Q: What does r2SCAN+rVV10, calibrated give for antiperovskite SnLa3N?
A: The IS (119Sn) is 1.76 mm/s.